Calculated properties

With r²SCAN, we obtain for Y3RhAl3Sn2 (P-62m) a shear modulus μ of 61.0 GPa, a modulus of elasticity in tension of 148 GPa, a Poisson coefficient of 0.21, a mass density of 5.83 g/cc, a bulk modulus B of 85.6 GPa and a Ranganathan–Ostoja-Starzewski anisotropy index of 0.38.

Calculations on BaSr2Ag2 (P4/mbm) with r²SCAN yield a visible light transmittance of a 10 nm film of 41 %, a spectral extent of optical hyperbolicity of 0.00 eV and an average interband ε₂ between 800 and 2500 nm of 32.